Simulation summary

At the r2SCAN meta-GGA level, a neutral Sc vacancy in Sc2InGaN4 [R-3m] (32-atom cell) (remark: doubtful) shows a total spin moment ms of the cell of 2.989 μ_B. According to DFT (PBE), a (112̄0) slab of rhombohedral CuAl₃ [No. 166] (film thickness 4.3 Å) has a near-Fermi-level density of states (DOS, window half-width ≈ 0.2 eV) of 0.408 states/eV per atom. According to PET-MAD-S 1.6 (machine-learned potential), hexagonal ordered Hf₀.₂₅Zr₀.₇₅NbN₂ [No. 187] has a formation energy from the elements of -1.7 eV atom⁻¹. At the PBE+D3 level, neutral P_Al in tetragonal ordered Ga₀.₅Al₀.₅P [No. 115] (supercell size: 32 atoms, reference: pure elements) shows a defect formation energy of 3.0 eV. At the r2SCAN meta-GGA level, the (110) surface of TiNbGe4 [F222] (6.5 Å film) (remark: doubtful: it includes the strain energy of another functional's geometry) shows a surface energy of 1.4 J/m^2. At the DFT (PBE) level, Sb_Sn in cubic perovskite BaSnO₃ (1 out of 7) (remark: doubtful: it includes the strain energy of another functional's geometry) shows a ΔE_sub of 0.7 eV. According to revPBE, Re_Mo in C15 HfMo₂ (1 out of 16) (remark: doubtful: it includes the strain energy of another functional's geometry) has a ΔE_sub of -0.5 eV. At the PET-MAD-S 1.6 (machine-learned potential) level, a (110) slab of orthorhombic TiGeSi [No. 22] (film thickness 4.3 Å) shows a surface energy of 1.8 J/m^2. At the r2SCAN meta-GGA level, the (11-20) surface of MgHgSe2 [R3m] (8.6 Å film) shows an ionization potential (IP) of 6.1 eV. At the r2SCAN meta-GGA level, a film, in (001) orientation, of Ru₂Al₃ (≈7-Å-thick layer) (remark: doubtful) shows a near-Fermi-level density of states (DOS, window half-width ≈ 0.2 eV) of 0.189 states/eV per atom. According to MACE-MPA-0 (machine-learned potential), the (10-10) surface of LuS [P63/mmc] (12.5 Å film) has a surface energy of 0.8 J/m^2. According to DFT (PBE), a (100) slab of monoclinic GaScO₃ [No. 12] (film thickness 12.7 Å) has an ionization potential (IP) of 6.5 eV. At the HSE06@PBE level, the (010) surface of BeZnSTe [Cm] (7.7 Å film) shows an ionization potential (IP) of 6.2 eV. According to DFT (PBEsol), neutral Hᵢ in orthorhombic WIrO₄ [No. 65] (24 atoms/cell) has a near-Fermi-level density of states (DOS, window half-width ≈ 0.4 eV) of 0.273 states/eV per atom. At the DFT-LDA level, a (010) slab of orthorhombic Si₂P₂O [No. 36] (film thickness 6.4 Å) shows an ionization potential (IP) of 5.4 eV. According to PET-OMat-S (machine-learned potential), tetragonal GaAl₂ [No. 139] has a formation energy from the elements of 0.0 eV atom⁻¹.